DFT results

Compound	Symmetry	Case	Method	Remark	Surface energy [J/m²]
Pd₄AuZn₅ (110)	P4/mmm	slab thickness = 8.1 Å	r2SCAN+rVV10+SOC	doubtful: it includes the strain energy of another functional's geometry	1.70
Ca₅ZnO₆ (010)	C2/m	slab thickness = 10.0 Å	DFT (LDA)	doubtful: it includes the strain energy of another functional's geometry	1.60
SrMg₂H₆ (10-11)	P-31m	slab thickness = 10.0 Å	PET-OMat-S+D3(BJ) (machine-learned potential)	-	0.57
RhCoCuAl3	Amm2	(010) surface, 8.3 Å film	DFT (LDA)	doubtful: it includes the strain energy of another functional's geometry	1.94
Rh₂Si (100)	Pnma	slab thickness = 10.7 Å	DFT-r2SCAN	-	2.34
tellurium (Te)	P2₁2₁2₁	(010) face, slab thickness = 17.0 Å	DFT-PBEsol	-	0.21
Na₂UO₃ (010)	C2/m	slab thickness = 5.1 Å	CHGNet 0.3.0 (machine-learned potential)	-	0.84
Pd3Ag	Pm-3m	(311) surface, 10.6 Å film	DFT-r2SCAN	-	1.63
IrRh3	I4/mmm	(100) surface, 5.7 Å film	r2SCAN+SOC	-	2.74
Cd₃S₂Se (10-10)	P6₃mc	slab thickness = 3.6 Å	DFT-HSE06	-	0.25
Y8IrZn2	C2/m	(110) surface, 4.8 Å film	PET-MAD-S 1.6 (machine-learned potential)	-	1.01
Na₂ThAs₂ (10-11)	P-3m1	slab thickness = 6.9 Å	DFT-HSE06	-	1.15
Ga₂Al₃O₈ (100)	C2/m	slab thickness = 13.5 Å	DFT-PBEsol	-	1.05
La₂IrPd (110)	Fm-3m	slab thickness = 7.6 Å	DFT-HSE06	doubtful: it includes the strain energy of another functional's geometry	0.90
Ni2MnGa	I4/mmm	(100) surface, 7.5 Å film	DFT-r2SCAN	doubtful: it includes the strain energy of another functional's geometry	1.94
HfTiCu₃ (100)	P4/nmm	slab thickness = 6.3 Å	DFT-HSE06	doubtful: it includes the strain energy of another functional's geometry	2.10